{"formula": "TiAlN2", "sg": "I41/amd", "case": "interstitial Ga, an ordered alloy", "xc": "r²SCAN", "Ga Bader charge [e]": 0.55, "local magnetic moment on Ga [μ_B]": 0, "trace of the relaxation volume tensor [Å3]": 23.6, "minimum Ga-N distance [angstrom]": 1.87, "minimum Ga-Al distance [angstrom]": 2.09, "minimum Ga-Ti distance [angstrom]": 2.42}
{"formula": "Ga_i in amorphous WO₃", "case": "charge +3, mean over cells", "xc": "r²SCAN", "remark": "a learned potential made the glass; a saddle is unconfirmed", "Bader net charge qB of Ga at the top of the migration barrier [e]": 1.99, "total magnetization at the diffusion saddle point [μ_B]": 0.0, "distance between Ga and the closest neighboring atom in the activated state of migration [angstrom]": 1.78, "elastic strain energy of the glass network at the migration transition state [eV]": 5.68}
{"formula": "bare GaN(10-10)", "case": "surface Ga atom (bonded to 3 N, and to Cl of the adsorbate; 0.1 Å below the adsorbate-free surface's top heavy atom; Ga-N 1.84 to 1.95 Å, Ga-adsorbate Cl 2.34 Å; one of 2 alike) beside intact adsorbed TaCl5, coverage 1.01 per nm²", "xc": "r2SCAN on r2SCAN+rVV10 geometries", "remark": "partly dissociated, with a bond stretched by over 18%", "ground-state partial charge on Ga from Bader analysis [e]": 1.59, "atoms-in-molecules (AIM) charge on Ga with the core vacancy present and its charge counted [e]": 1.89}
{"formula": "zinc blende gallium(III) antimonide", "case": "Sb-on-Ga antisite, charge +2, atom: Ga with 4 Sb at 2.64 to 2.68 Å, 4.4 Å from the defect", "xc": "r²SCAN", "ground-state q_Bader(Ga) [e]": 0.31, "change in Ga Bader charge relative to the perfect crystal [e]": 0.00}
{"formula": "tetragonal niobium trialuminide (NbAl₃)", "sg": "I4/mmm", "case": "vacancy-mediated Ga diffusion, on Al's site, paired with a vacancy of Al", "xc": "r²SCAN", "gallium Bader net charge in the minimum-energy state [e]": -0.96, "μ(Ga) in the lowest-energy state [μ_B]": 0, "relaxation volume Ω_rel of the lowest-energy state [Å3]": -3.0, "nearest gallium-aluminum separation in the lowest-energy state [angstrom]": 2.66, "nearest gallium-niobium separation in the lowest-energy state [angstrom]": 2.84}
{"formula": "monoclinic ZrO2", "sg": "P21/c", "case": "Ga on Zr's site next to interstitial F, charge 0, on the O site with 3 Zr at 2.05 to 2.16 Å, atom: Ga with 5 O at 1.91 to 2.34 Å, part of the defect", "xc": "r²SCAN", "ground-state q_Bader(Ga) [e]": 1.97}
{"formula": "monoclinic gallia", "case": "Be substituting for Ga complexed with Sn substituting for Ga, charge 0, on the Ga site with 4 O at 1.84 to 1.87 Å and the Ga site with 6 O at 1.94 to 2.08 Å", "xc": "r²SCAN", "average partial charge from Bader analysis of 2 gallium atoms 3.3 Å away from the defect center [e]": 1.91, "net Bader charge of one gallium atom located 3.6 Å from the centre of the defect [e]": 2.00, "net Bader charge of one oxygen atom located 3.7 Å from the centre of the defect [e]": -1.30}